With transition-state theory on rev-vdW-DF2 on r²SCAN+rVV10 geometries, we obtain for one NH3 molecule in borophosphosilicate glass with a 3:2:14 molar ratio of boron to phosphorus to silicon (model composition Si28B6P4O75) (remark: not checked against measurements; the glass is a bond-switching model; uncertain by an order of magnitude or more; a real film may be far more permeable; in some cells a lower path may be missing, or the barrier is only a lower bound for its path) a log10 of the permeability in mol/(m s Pa) (dilute gas, 200 °C, median over 5 cells) of -21.0, a log10 of the permeability in mol/(m s Pa) (dilute gas, 400 °C, median over 5 cells) of -19.3 and a log10 of the permeability in mol/(m s Pa) (dilute gas, 900 °C, median over 5 cells) of -17.5. Calculations on the initial uptake of RuO4 after the inhibitor CF3COOH (100 Pa; a layer with a one-molecule gap in each cell wherever it stays) on bare Ru(0001) as against amorphous SiO2 with 4.1 × 10¹⁴ OH/cm² (under 10 Pa of precursor) with transition-state theory on optB88-vdW//r²SCAN+rVV10 (no better than guessing on published processes) (remark: r2SCAN+rVV10 missed its lab check on sticking probabilities; first steps on ideal surfaces, not a film's selectivity; one patch of a glass that a learned potential made; the limits are for a further step that takes 1 s or no time; the slab has a lower form; this approach missed its lab check on selectivity) yield a lower limit of log10 of the uptake rate on Ru(0001) over that on SiO2 (150 °C) of -2.3 and a upper limit of log10 of the uptake rate on Ru(0001) over that on SiO2 (150 °C) of 9.8.